Calculated properties

compound & symmetry & theory & result \\
\hline
AgAu₂Sn₃ & Pnma, No. 62 & r2SCAN & electronic DOS at the Fermi energy 0.33 per eV per atom \\
La₄AuIn & P2₁/m, No. 11 & r2SCAN & Fermi-level DOS including spin-orbit effects 1.00 per eV per atom \\
NaLiThS₃ & P2₁/m, No. 11 & r2SCAN & electron effective mass 1.10 m₀ \\
Sr₂InTiS₅ & Cmc2₁, No. 36 & r2SCAN & conduction-band density-of-states effective mass 14 m₀; effective density of states at the conduction band edge at room temperature 1.3e+21 per cm³; ΔE to next CB (same spin) 0.18 eV; valence-band hole effective mass 9.4 m₀; effective hole mass for density of states calculations 13 m₀; N_V (300 K) 1.2e+21 per cm³ \\
SrRhAl₄ & Pmma, No. 51 & r2SCAN & real permittivity ε′ at 633 nm 5.0; dielectric loss factor ε″ at 633 nm wavelength 27 \\
RbTaH₂Cl₈ & P-1, No. 2 & r²SCAN+rVV10 & effective electron mass at 8° to the a direction 2.7 m₀; electron mass 19° off the ab-plane normal 4.7 m₀; electron effective mass m* along a direction tilted 3° from the reciprocal axis b* 21 m₀ \\
La5AuSn3 & P63/mcm & r2SCAN & per-atom electron population of the occupied La(5d) states 2.1; centroid of the occupied La 5d PDOS (E_F = 0) -1.72 eV; per-atom electron population of the occupied La(4f) states 0.1; centroid of the occupied La 4f PDOS (E_F = 0) -1.34 eV; per-atom electron population of the occupied Au(5d) states 9.6; centroid of the occupied Au 5d PDOS (E_F = 0) -4.96 eV \\
SrMg9Ga3 & C2/m & r2SCAN & EFG V_zz (Sr) -2.59 ×10²¹ V/m²; asymmetry parameter of the electric field gradient at Sr 0.15; size of the Sr NMR quadrupolar coupling C_Q 19.1 MHz; maximum strontium nuclear quadrupole resonance (NQR) frequency 3.18 MHz \\